When Bi2V2WMoO14 (P-1) is calculated with r²SCAN+rVV10, the shear modulus is 42 GPa and the Young's modulus is 104 GPa.